r²SCAN+rVV10 predicts that AgZn2InTe4 (I-4) has an E_f of -0.42 eV per atom.